GGA-PBEsol run on Ti-doped polar orthorhombic ZrO2 (Pca2₁) with Ti on 6.25% of cation sites, in-plane cell vectors of the polar phase's (001) plane scaled by +3% biaxial strain, own orientation of lowest energy, one special quasi-random Zr30Ti2O64 cell (remark: not checked against measurements) finished: smallest of the three pseudocubic lattice parameters = 4.951 Å, length of the middle pseudocubic axis = 5.181 Å, longest cell edge in the pseudocubic setting = 5.406 Å
DFT-LDA run on antipolar orthorhombic Pbca HfO2, εxx = εyy = +2% referred to the polar phase's (011) plane, this phase's own lowest-energy orientation (remark: not checked against measurements) finished: smallest of the three pseudocubic lattice parameters = 4.954 Å, length of the middle pseudocubic axis = 5.019 Å, longest cell edge in the pseudocubic setting = 5.286 Å
r2SCAN meta-GGA run on Sc-substituted m-phase Hf0.5Zr0.5O2 (P21/c) with a Sc cation fraction of 12.5% and a compensating O-vacancy fraction of 3.12%, in-plane cell vectors of the polar phase's (111) plane scaled by +2% biaxial strain, own orientation of lowest energy, one special quasi-random Hf14Zr14Sc4O62 cell (remark: not checked against measurements) finished: smallest of the three pseudocubic lattice parameters = 4.986 Å, length of the middle pseudocubic axis = 5.133 Å, longest cell edge in the pseudocubic setting = 5.322 Å
r²SCAN+rVV10 run on antipolar Pbca phase of ZrO2 with Sr substituted on 3.12% of the cation sites and 1.56% of the O sites vacant for charge compensation, in-plane cell vectors of the polar phase's (001) plane scaled by 0% biaxial strain, own orientation of lowest energy, one special quasi-random Zr31SrO63 cell (remark: not checked against measurements) finished: smallest of the three pseudocubic lattice parameters = 5.066 Å, length of the middle pseudocubic axis = 5.098 Å, longest cell edge in the pseudocubic setting = 5.281 Å
r²SCAN+rVV10 run on tetragonal (P42/nmc) Hf0.5Zr0.5O2 with Ce on 6.25% of the cation sites, clamped to the polar phase's (001) plane at -2% biaxial strain, in its own lowest orientation, one quasi-random Hf15Zr15Ce2O64 cell (remark: not checked against measurements) finished: smallest of the three pseudocubic lattice parameters = 4.965 Å, length of the middle pseudocubic axis = 5.131 Å, longest cell edge in the pseudocubic setting = 5.165 Å
r²SCAN+rVV10 run on Si-doped antipolar orthorhombic ZrO2 (Pbca, 6.25% cation substitution, dopants filling neighboring cation planes one after another, planes normal to the polar-phase b axis), Zr30Si2O64 periodic cell, no epitaxial constraint, relaxed lattice (remark: not checked against measurements) finished: smallest of the three pseudocubic lattice parameters = 5.019 Å, length of the middle pseudocubic axis = 5.077 Å, longest cell edge in the pseudocubic setting = 5.221 Å
DFT-LDA run on antipolar orthorhombic (Pbca) ZrO2 with Sr on 6.25% of the cation sites and compensating vacancies on 3.12% of the O sites, with the dopants filling adjacent cation planes in turn, normal to the polar phase's c axis, Zr30Sr2O62 periodic cell, no epitaxial constraint, relaxed lattice (remark: not checked against measurements) finished: smallest of the three pseudocubic lattice parameters = 5.016 Å, length of the middle pseudocubic axis = 5.081 Å, longest cell edge in the pseudocubic setting = 5.217 Å
r2SCAN meta-GGA run on monoclinic (P21/c) HfO2 with N on 9.38% of the anion sites and compensating vacancies on 4.69% of the O sites, stress-free, Hf32O55N6 cell (remark: not checked against measurements) finished: smallest of the three pseudocubic lattice parameters = 5.124 Å, length of the middle pseudocubic axis = 5.162 Å, longest cell edge in the pseudocubic setting = 5.286 Å
GGA-PBEsol run on Be-substituted m-phase Hf0.5Zr0.5O2 (P21/c) with a Be cation fraction of 9.38% and a compensating O-vacancy fraction of 4.69%, stress-free, Zr15Hf14Be3O61 SQS supercell, one configuration (remark: not checked against measurements) finished: smallest of the three pseudocubic lattice parameters = 5.121 Å, length of the middle pseudocubic axis = 5.159 Å, longest cell edge in the pseudocubic setting = 5.295 Å
r2SCAN meta-GGA run on Sr-substituted m-phase HfO2 (P21/c) with a Sr cation fraction of 3.12% and a compensating O-vacancy fraction of 1.56%, in-plane cell vectors of the polar phase's (001) plane scaled by +3% biaxial strain, own orientation of lowest energy, one special quasi-random Hf31SrO63 cell (remark: not checked against measurements) finished: smallest of the three pseudocubic lattice parameters = 5.104 Å, length of the middle pseudocubic axis = 5.186 Å, longest cell edge in the pseudocubic setting = 5.417 Å
r2SCAN meta-GGA run on tetragonal (P42/nmc) phase of HfO2 doped with Sc on 6.25% of cation sites, with 1.56% of the O sites vacant for charge compensation, in-plane cell vectors of the polar phase's (001) plane scaled by 0% biaxial strain, own orientation of lowest energy, one special quasi-random Hf30Sc2O63 cell (remark: not checked against measurements; the tetragonal cell is distorted, and is tetragonal only on average) finished: smallest of the three pseudocubic lattice parameters = 5.030 Å, length of the middle pseudocubic axis = 5.089 Å, longest cell edge in the pseudocubic setting = 5.240 Å
r²SCAN+rVV10 run on antipolar Pbca phase of ZrO2 with Al substituted on 18.8% of the cation sites and 4.69% of the O sites vacant for charge compensation, stress-free, Zr26Al6O61 SQS supercell, one configuration (remark: not checked against measurements) finished: smallest of the three pseudocubic lattice parameters = 4.999 Å, length of the middle pseudocubic axis = 5.036 Å, longest cell edge in the pseudocubic setting = 5.164 Å
GGA-PBEsol run on t-phase (P42/nmc) HfO2 with La dopants on 6.25% of cation sites and both compensating (1.56%) and uncompensated (3.12%) vacancies on the O sublattice, stress-free, Hf30La2O61 SQS supercell, one configuration (remark: not checked against measurements; the tetragonal cell is distorted, and is tetragonal only on average) finished: smallest of the three pseudocubic lattice parameters = 5.100 Å, length of the middle pseudocubic axis = 5.104 Å, longest cell edge in the pseudocubic setting = 5.137 Å
GGA-PBEsol run on Ti-doped polar orthorhombic HfO2 (Pca2₁) with Ti on 6.25% of cation sites, in-plane cell vectors of the polar phase's (001) plane scaled by -3% biaxial strain, own orientation of lowest energy, one special quasi-random Hf30Ti2O64 cell (remark: not checked against measurements) finished: smallest of the three pseudocubic lattice parameters = 4.849 Å, length of the middle pseudocubic axis = 5.062 Å, longest cell edge in the pseudocubic setting = 5.270 Å
HSE06 hybrid DFT run on tetragonal (P42/nmc) Hf0.5Zr0.5O2 with Ge on 3.12% of the cation sites and uncompensated vacancies on 1.56% of the O sites, stress-free, one quasi-random Zr16Hf15GeO63 cell (remark: not checked against measurements; the tetragonal cell is distorted, and is tetragonal only on average) finished: smallest of the three pseudocubic lattice parameters = 5.074 Å, length of the middle pseudocubic axis = 5.083 Å, longest cell edge in the pseudocubic setting = 5.198 Å
r²SCAN+rVV10 run on monoclinic P21/c ZrO2 co-doped with Gd (6.25%) and Ta (6.25%) on the cation sublattice, stress-free, Zr28Gd2Ta2O64 SQS supercell, one configuration (remark: not checked against measurements) finished: smallest of the three pseudocubic lattice parameters = 5.136 Å, length of the middle pseudocubic axis = 5.246 Å, longest cell edge in the pseudocubic setting = 5.291 Å
r²SCAN+rVV10 run on antipolar Pbca phase of Hf0.5Zr0.5O2 with Ca substituted on 3.12% of the cation sites and 1.56% of the O sites vacant for charge compensation, in-plane cell vectors of the polar phase's (111) plane scaled by +1% biaxial strain, own orientation of lowest energy, one special quasi-random Zr16Hf15CaO63 cell (remark: not checked against measurements) finished: smallest of the three pseudocubic lattice parameters = 5.052 Å, length of the middle pseudocubic axis = 5.105 Å, longest cell edge in the pseudocubic setting = 5.274 Å
HSE06 hybrid DFT run on monoclinic P21/c HfO2 with 6.25% Al substitution on the cation sublattice and, on the O sublattice, 1.56% charge-compensating plus 1.56% uncompensated vacancies, stress-free, Hf30Al2O62 SQS supercell, one configuration (remark: not checked against measurements) finished: smallest of the three pseudocubic lattice parameters = 5.120 Å, length of the middle pseudocubic axis = 5.133 Å, longest cell edge in the pseudocubic setting = 5.295 Å
r2SCAN meta-GGA run on antipolar orthorhombic (Pbca) ZrO2 with In on 3.12% of the cation sites and Ta on 3.12% of the cation sites, stress-free, one quasi-random Zr30InTaO64 cell (remark: not checked against measurements) finished: smallest of the three pseudocubic lattice parameters = 5.042 Å, length of the middle pseudocubic axis = 5.096 Å, longest cell edge in the pseudocubic setting = 5.265 Å
GGA-PBEsol run on P42/nmc tetragonal ZrO2 containing 3.12% carbon on the metal sites, stress-free, Zr31CO64 SQS supercell, one configuration (remark: not checked against measurements) finished: smallest of the three pseudocubic lattice parameters = 5.074 Å, length of the middle pseudocubic axis = 5.074 Å, longest cell edge in the pseudocubic setting = 5.170 Å
GGA-PBEsol run on ZrO2:Si (18.8 cat%) in the monoclinic P21/c phase, stress-free, Zr26Si6O64 SQS supercell, one configuration (remark: not checked against measurements; the monoclinic phase is strongly distorted; a more distorted form of the stress-free monoclinic phase is lower) finished: smallest of the three pseudocubic lattice parameters = 5.045 Å, length of the middle pseudocubic axis = 5.062 Å, longest cell edge in the pseudocubic setting = 5.314 Å
r2SCAN meta-GGA run on tetragonal (P42/nmc) ZrO2 with Ge on 6.25% of the cation sites, with the dopants filling adjacent cation planes in turn, normal to the polar phase's b axis, stress-free, Zr30Ge2O64 cell (remark: not checked against measurements) finished: smallest of the three pseudocubic lattice parameters = 5.081 Å, length of the middle pseudocubic axis = 5.084 Å, longest cell edge in the pseudocubic setting = 5.201 Å
GGA-PBEsol run on tetragonal (P42/nmc) Hf0.5Zr0.5O2 with Ga on 12.5% of the cation sites and compensating vacancies on 3.12% of the O sites, clamped to the polar phase's (111) plane at -2% biaxial strain, in its own lowest orientation, one quasi-random Hf14Zr14Ga4O62 cell (remark: not checked against measurements; the tetragonal cell is distorted, and is tetragonal only on average) finished: smallest of the three pseudocubic lattice parameters = 5.031 Å, length of the middle pseudocubic axis = 5.060 Å, longest cell edge in the pseudocubic setting = 5.132 Å
GGA-PBEsol run on Ho-substituted m-phase Hf0.5Zr0.5O2 (P21/c) with a Ho cation fraction of 6.25% and a compensating O-vacancy fraction of 1.56%, stress-free, Hf15Zr15Ho2O63 SQS supercell, one configuration (remark: not checked against measurements) finished: smallest of the three pseudocubic lattice parameters = 5.146 Å, length of the middle pseudocubic axis = 5.199 Å, longest cell edge in the pseudocubic setting = 5.308 Å
r2SCAN meta-GGA run on Ga-substituted m-phase Hf0.5Zr0.5O2 (P21/c) with a Ga cation fraction of 6.25% and a compensating O-vacancy fraction of 1.56%, in-plane cell vectors of the polar phase's (001) plane scaled by 0% biaxial strain, own orientation of lowest energy, one special quasi-random Hf15Zr15Ga2O63 cell (remark: not checked against measurements) finished: smallest of the three pseudocubic lattice parameters = 5.038 Å, length of the middle pseudocubic axis = 5.264 Å, longest cell edge in the pseudocubic setting = 5.290 Å
r2SCAN meta-GGA run on HfO2:Ti (12.5 cat%) in the monoclinic P21/c phase, in-plane cell vectors of the polar phase's (111) plane scaled by -2% biaxial strain, own orientation of lowest energy, one special quasi-random Hf28Ti4O64 cell (remark: not checked against measurements; the monoclinic phase is strongly distorted) finished: smallest of the three pseudocubic lattice parameters = 5.007 Å, length of the middle pseudocubic axis = 5.115 Å, longest cell edge in the pseudocubic setting = 5.338 Å
r2SCAN meta-GGA run on monoclinic (P21/c) Hf0.5Zr0.5O2 with Al on 6.25% of the cation sites and compensating vacancies on 1.56% of the O sites, clamped to the polar phase's (111) plane at +2% biaxial strain, in its own lowest orientation, one quasi-random Hf15Zr15Al2O63 cell (remark: not checked against measurements) finished: smallest of the three pseudocubic lattice parameters = 4.965 Å, length of the middle pseudocubic axis = 5.131 Å, longest cell edge in the pseudocubic setting = 5.286 Å
GGA-PBEsol run on tetragonal (P42/nmc) phase of HfO2 doped with Ba on 3.12% of cation sites, with 1.56% of the O sites vacant for charge compensation, stress-free, Hf31BaO63 SQS supercell, one configuration (remark: not checked against measurements; the tetragonal cell is distorted, and is tetragonal only on average) finished: smallest of the three pseudocubic lattice parameters = 5.088 Å, length of the middle pseudocubic axis = 5.099 Å, longest cell edge in the pseudocubic setting = 5.125 Å
r2SCAN meta-GGA run on monoclinic (P21/c) ZrO2 with La on 12.5% of the cation sites and compensating vacancies on 3.12% of the O sites, with the dopants clustered on neighbouring sites, Zr28La4O62 periodic cell, no epitaxial constraint, relaxed lattice (remark: not checked against measurements; a more distorted form of the stress-free monoclinic phase is lower) finished: smallest of the three pseudocubic lattice parameters = 5.222 Å, length of the middle pseudocubic axis = 5.256 Å, longest cell edge in the pseudocubic setting = 5.412 Å
DFT-LDA run on Hf0.5Zr0.5O2:Ti (6.25 cat%) in the monoclinic P21/c phase, in-plane cell vectors of the polar phase's (111) plane scaled by +3% biaxial strain, own orientation of lowest energy, one special quasi-random Hf15Zr15Ti2O64 cell (remark: not checked against measurements) finished: smallest of the three pseudocubic lattice parameters = 4.909 Å, length of the middle pseudocubic axis = 5.073 Å, longest cell edge in the pseudocubic setting = 5.283 Å
r2SCAN meta-GGA run on P42/nmc tetragonal HfO2 containing 12.5% cerium on the metal sites, in-plane cell vectors of the polar phase's (111) plane scaled by -2% biaxial strain, own orientation of lowest energy, one special quasi-random Hf28Ce4O64 cell (remark: not checked against measurements; the tetragonal cell is distorted, and is tetragonal only on average) finished: smallest of the three pseudocubic lattice parameters = 5.147 Å, length of the middle pseudocubic axis = 5.155 Å, longest cell edge in the pseudocubic setting = 5.295 Å
GGA-PBEsol run on Hf0.5Zr0.5O2:Sn (37.5 cat%) in the monoclinic P21/c phase, stress-free, Sn12Hf10Zr10O64 SQS supercell, one configuration (remark: not checked against measurements; the monoclinic phase is strongly distorted) finished: smallest of the three pseudocubic lattice parameters = 5.056 Å, length of the middle pseudocubic axis = 5.141 Å, longest cell edge in the pseudocubic setting = 5.444 Å